Calculated properties

When a Fe_Ga center in TlGaSSe in P-6m2 (1 in 8) is calculated with LDA (remark: doubtful: the moment doesn't fit the electron count, so bands are partly filled on this k-mesh), the net spin magnetization integrated over the cell is 3.223 Bohr magnetons and the max. atomic spin moment ms is 2.817 Bohr magnetons.

When Ge substituting for In (site 2 of 2) in a sheet of InGa2Se3 (16.7% Ge) is calculated with PBEsol (remark: doubtful), the net spin magnetization integrated over the cell is 0.500 Bohr magnetons and the max. atomic spin moment ms is 0.056 Bohr magnetons.

When a Pt_Ti center in Sr2TiFeO6 in P4/mmm (1 in 4) is calculated with r2SCAN (remark: doubtful), the net spin magnetization integrated over the cell is 15.29 Bohr magnetons.

We ran PBE+D4+U on a neutral Cu_i center in Ba2SrO3 in P-3m1 (24-atom cell) (remark: doubtful) and found that its net spin magnetization integrated over the cell is 0.091 Bohr magnetons and its max. atomic spin moment ms is 0.005 Bohr magnetons.

We ran RPBE on a neutral V_O center in a sheet of H2MnO2 (35-atom cell) (remark: not the ground state) and found that its net spin magnetization integrated over the cell is 35 Bohr magnetons and its max. atomic spin moment ms is 4.647 Bohr magnetons.

When a neutral H_i center in Si2N2O in Cmc2_1 (40-atom cell) is calculated with LDA, the net spin magnetization integrated over the cell is 1 Bohr magnetons and the max. atomic spin moment ms is 0.739 Bohr magnetons.

We ran PBE on a Cl_O center (site 3 of 8) in Ti3VO8 in Pm (1 in 16) and found that its net spin magnetization integrated over the cell is 3 Bohr magnetons and its max. atomic spin moment ms is 1.397 Bohr magnetons.

When a neutral V_Se center (site 2 of 4) in Sn3PtSe8 in P-3m1 (36-atom cell) is calculated with LDA (remark: doubtful), the net spin magnetization integrated over the cell is 0.021 Bohr magnetons.

When S substituting for Cl in Ac2O2BrCl in P4mm (1 in 4) is calculated with r2SCAN, the net spin magnetization integrated over the cell is 1 Bohr magnetons.

When an As_O center (site 4 of 4) in BaSrTi2O6 in Pm (1 in 18) is calculated with PBE (remark: doubtful: the moment doesn't fit the electron count, so bands are partly filled on this k-mesh), the net spin magnetization integrated over the cell is 0.500 Bohr magnetons and the max. atomic spin moment ms is 0.393 Bohr magnetons.

We ran PBE on Te substituting for Cl in Na4BrCl3 in Pm-3m (1 in 12) and found that its net spin magnetization integrated over the cell is 1 Bohr magnetons and its max. atomic spin moment ms is 0.476 Bohr magnetons.

We ran PBE on a Sn_Sc center in Sc2O2S in P6_3/mmc (1 in 12) (remark: doubtful) and found that its net spin magnetization integrated over the cell is 0.121 Bohr magnetons and its max. atomic spin moment ms is 0.045 Bohr magnetons.

We ran LDA on a neutral V_Cd center (site 4 of 6) in Cd6SSe5 in Cm (24-atom cell) (remark: doubtful) and found that its net spin magnetization integrated over the cell is 0.262 Bohr magnetons and its max. atomic spin moment ms is 0.069 Bohr magnetons.

We ran HSE06 on an Al_Ge center in GeSi5 in P-3m1 (1 in 8) (remark: doubtful) and found that its net spin magnetization integrated over the cell is 0.000 Bohr magnetons and its max. atomic spin moment ms is 0.000 Bohr magnetons.

We ran r2SCAN on a Cd_Al center in rhombohedral AlF3 (1 in 8) and found that its net spin magnetization integrated over the cell is 1 Bohr magnetons and its max. atomic spin moment ms is 0.184 Bohr magnetons.

When a neutral N vacancy (site 1 of 8) in GeSi2N4 in Pm (28-atom cell) is calculated with WC, the net spin magnetization integrated over the cell is 0.998 Bohr magnetons and the max. atomic spin moment ms is 0.327 Bohr magnetons.